With r2SCAN+rVV10, we obtain for Fr5InTe4 [C2] a magnetization M of 0.00 Bohr magnetons per atom.
With r2SCAN, we obtain for TaMo2N5 [Pca21] a mean atomic volume of 10.5 Å³ per atom.
With r2SCAN, we obtain for SnGe2Sb [Imma] a magnetization M of 0.00 Bohr magnetons per atom.
Calculations on zinc-blende MgSe [F-43m] (type: rock salt) with the RPA on a second structure type (on r2SCAN's orbitals) yield a ΔE_RPA (rock salt − this phase) of -11 meV atom⁻¹ and an absolute RPA energy difference from the rock-salt structure of 11 meV atom⁻¹.
With derived from the RPA on formation and cohesion (on r2SCAN's orbitals), we obtain for beta-tin monosulfide [Cmcm] a RPA-calculated energy of formation per atom of sulfur of -1.06 eV.
With HSE06 fit to orders, Monte Carlo, we obtain for KAgFeF6 [I-4] (couplings: orders-hse06, transition: Néel, kelvin: 300) (remark: classical, and 567 K with the quantum factor) a Néel point from a fit to magnetic orders with the HSE06 hybrid functional of 278 K.
Calculations on CrOsO4 [P21212] with r2SCAN yield a calculated density of 8.33 g/cm^3 and an energy of cohesion of 5.50 eV atom⁻¹.
With r2SCAN+rVV10, we obtain for Y2RuO7 [P4/mbm] a mean atomic volume of 12.4 Å³ per atom.
With r2SCAN, we obtain for MnFe2PtB2 [I41md] a calculated density of 10.19 g/cm^3, a ΔE vs. competing phases of 126 meV atom⁻¹, an energy of cohesion of 5.41 eV atom⁻¹ and a DOS at E_F of 0.43 per eV per atom.
Calculations on ordered PdSe0.5S0.5 [P21/c] with r2SCAN+rVV10 yield a magnetization M of 0.00 Bohr magnetons per atom.
Calculations on Mg2CrTiN4 [C2/m] (double counting: fixed, bands: pbesol, kelvin: 600) with PBEsol+DMFT at 600 K with a fixed double counting yield a proportion of states on the magnetic ions at the poorer edge of the DMFT band gap, defined as 0 if the gap is absent or set by a broad band of 0.00 %.
With r2SCAN, we obtain for LaHfNbO5 [Pca21] a mean atomic volume of 13.6 Å³ per atom.
Calculations on Cs4BaI6 [R-3c] with r2SCAN yield a mean atomic volume of 55.2 Å³ per atom.
With r2SCAN, we obtain for Ba2CaRuSb3 [P1] a ΔH_f of -0.95 eV atom⁻¹.
With r2SCAN+U+rVV10, we obtain for BaFe2O3(OH)2·9H2O [P-1] a highest magnetic moment on any atom of 3.69 Bohr magnetons, a saturation magnetization of 0.00 T and a ferromagnetic stabilization energy relative to the lowest competing magnetic order of -236 meV per magnetic atom.
Calculations on Bi2SbTe5 [C2/m] with r2SCAN+rVV10 yield a calculated density of 7.09 g/cm^3, a ΔE vs. competing phases of 17 meV atom⁻¹ and an energy of cohesion of 2.74 eV atom⁻¹.
Calculations on Pt4CuSb3 [R-3m] with r2SCAN+rVV10 yield a mean atomic volume of 18.8 Å³ per atom.
With r2SCAN+rVV10, we obtain for TiV2S7 [P21/m] a ΔH_f of -1.01 eV atom⁻¹.
With r2SCAN+rVV10, we obtain for BiNbSb2Te6 [P1] a mean atomic volume of 32.3 Å³ per atom.
With r2SCAN, we obtain for a (01-1)-oriented surface of Sr2Ca2MnTiGe2O12 [P1] a surface energy of 1.35 J/m².
Calculations on Sr2SnWO6 [P-3] with r2SCAN yield a calculated density of 6.72 g/cm^3, a ΔE vs. competing phases of 63 meV atom⁻¹, an energy of cohesion of 5.80 eV atom⁻¹ and a DOS at E_F of 0.08 per eV per atom.
With r2SCAN+rVV10, we obtain for LaNbS4 [P-1] (remark: the magnetic order is undecided) a highest magnetic moment on any atom of 0.12 Bohr magnetons, a saturation magnetization of 0.01 T and an absolute DOS spin polarization at E_F of 30 %.
With r2SCAN+rVV10, we obtain for Zr2N2Te [P63/mmc] a calculated density of 6.76 g/cm^3, a ΔE vs. competing phases of -67 meV atom⁻¹, an energy of cohesion of 6.52 eV atom⁻¹ and a DOS at E_F of 0.09 per eV per atom.
With r2SCAN+rVV10, we obtain for Cu5TeS4 [R3m] a magnetization M of 0.00 Bohr magnetons per atom.